Computed values

Crystal & Symmetry & System & Theory & Remark & Result \\
\hline
copper(II) tetracyanidoborate & - & P$_{\mathrm{N}}$ defect (site 1 of 3) in a sheet, substituted fraction x = 1/8 & DFT-PBEsol & - & net spin moment of the cell 1 μB; largest spin moment on one atom 0.679 μB \\
KIrF6 & R-3m & (11-20) surface, 3.8 Å film & DFT-HSE06 & - & electron affinity 6.3 eV \\
zinc indium tin oxide (ZnIn$_2$SnO$_6$) & #146 & neutral Sn$_{\mathrm{i}}$ defect, 40-atom simulation cell, with respect to the elemental phases & r2SCAN+D3(BJ)-ATM & - & formation energy 6.3 eV \\
plumbic oxide & #62 & Ir$_{\mathrm{Pb}}$ defect, substituted fraction x = 1/8 & OFR2 & doubtful: it includes the strain energy of another functional's geometry & substitution energy 0.3 eV \\